Computed values

DFT-PBE gives V3C2F (space group P-4m2) ((001) in-plane biaxial strain of +2.4%) a N(E) within ~0.2 eV of EF of 0.871 states/eV per atom, a near-EF spin polarization of 36.20 %, a maximum spin magnetic moment on a single atom of 0.767 Bohr magnetons and an average in-plane stress (tensile positive) of 6.873 GPa.
PET-MAD-S 1.6 (machine-learned potential) gives Sn2HfPb3S9 (space group Cmmm) a formation enthalpy of -0.6 eV/atom.